{"formula": "gaseous SeOCl", "case": "name: chlorooxoselenium", "xc": "CCSD(T)//ωB97X-D3(BJ)", "remark": "a ground state's spin is unsure", "EA_adiab [eV]": 2.10}
{"formula": "a shorted capacitor of polar (Pca21) Hf0.5Zr0.5O2 (111) between Ru(0001) electrodes", "case": "6 cation planes thick, ordered alloy, hcp Ru strained to fit the film, abrupt single-domain model, polarization counted from cubic fluorite, polarized from bottom to top, with one added H atom just under cation plane 6 from the bottom (by its place in the cubic fluorite), one per 45 Å², neutral cell, planes counted from the interface that the polarization points away from", "xc": "r2SCAN+rVV10", "remark": "not checked against measurements", "DOS at the Fermi level in cation layer 1 [per eV per cation]": 0.092, "DOS at the Fermi level in cation layer 2 [per eV per cation]": 0.0054, "DOS at the Fermi level in cation layer 3 [per eV per cation]": 0.00028, "DOS at the Fermi level in cation layer 4 [per eV per cation]": 0.00031, "DOS at the Fermi level in cation layer 5 [per eV per cation]": 0.0067, "DOS at the Fermi level in cation layer 6 [per eV per cation]": 0.14}
{"formula": "monoclinic HfO2", "sg": "P21/c", "case": "interstitial Ti, charge +4, atom: Hf with 7 O at 1.96 to 2.38 Å and 1 Ti at 2.62 Å, 2.6 Å from the defect", "xc": "r2SCAN ΔSCF", "remark": "such values missed their lab check, which had only other elements; the frozen core may make Hf's shifts 10 to 20% too large", "binding-energy shift of the Hf 4f photoemission peak from its position in the defect-free material [eV]": 0.97, "Hf 4f initial-state CLS vs. defect-free bulk [eV]": 1.01, "core-hole screening component of the hafnium 4f XPS chemical shift vs. the defect-free crystal [eV]": -0.04}
{"formula": "H2S adsorbed on bare zinc-blende ZnS(110)", "case": "coverage 0.82 per nm², intact", "xc": "r2SCAN+rVV10", "Q_Bader(adsorbate), net [e]": 0.08, "adsorption-induced change in vacuum level, ΔE_vac [eV]": -0.25}
{"formula": "amorphous InGaZnO4 cooled from the melt at 270 K/ps", "case": "Ga atom (neighbours O at 1.86, 1.92, 1.95, 2.01 and 2.10 Å; nearest metal Ga at 3.01 Å; 4.83 Å from the defect) at an O vacancy holding one H (charge 0; as H on metal; the missing O was bonded to 1 In, 1 Ga and 2 Zn; nearest metals Zn at 1.7 Å, In at 2.1 Å, Ga at 2.3 Å, Zn at 2.4 Å and In at 3.4 Å)", "xc": "DFT (r2SCAN)", "remark": "not checked against measurements; a learned potential made the glass; it may ionize in a larger cell; this method's Ga and In couplings were 30 to 70% too small in two measured radicals; the isotropic part lacks core polarization; this form is never the stable one in HSE06", "isotropic component of the ⁶⁹Ga hyperfine coupling tensor [MHz]": 96.1, "smallest-magnitude principal value of the ⁶⁹Ga hyperfine tensor [MHz]": 94.3, "⁶⁹Ga hyperfine coupling Ayy (intermediate-magnitude principal value) [MHz]": 94.6, "principal value of A(⁶⁹Ga) with the largest magnitude [MHz]": 99.4}
{"formula": "neutral C atom interacting with a neutral Te atom in vacuum", "case": "lowest-lying state found, measured from the free-atom dissociation limit", "xc": "scalar-relativistic MP2", "remark": "not checked against measurements", "interaction energy ΔE_int at 0.45 Å [eV]": 909.2, "interaction energy ΔE_int at 0.5 Å [eV]": 680.4, "interaction energy ΔE_int at 0.6 Å [eV]": 389.1, "interaction energy ΔE_int at 0.7 Å [eV]": 231.9, "interaction energy ΔE_int at 0.8 Å [eV]": 144.4, "interaction energy ΔE_int at 0.9 Å [eV]": 92.95}
{"formula": "amorphous In-Ga-Zn oxide (In:Ga:Zn = 1:1:2)", "case": "O atom (bonded to 1 In, 1 Ga and 1 Zn at 1.84 to 2.17 Å) (the higher in coupling of 2 such), defect-free, quenched sample 1", "xc": "r2SCAN with semicore states", "remark": "such values missed their lab check; a learned potential made the glass", "C_Q (e²qQ/h) of ¹⁷O [MHz]": 5.91}
{"formula": "oxidative addition Co(CH2CHCH2)(CO)2(g) + SiH4(g) → CoH(CH2CHCH2)(SiH3)(CO)2(g)", "xc": "PW6B95-D3(BJ)//ωB97X-D3(BJ)", "remark": "the same calculation in ωB97M-V missed its lab check on transition metals' reaction enthalpies; the bond is only partly broken in the product", "ΔrH(298 K) [kJ mol⁻¹]": -17.1}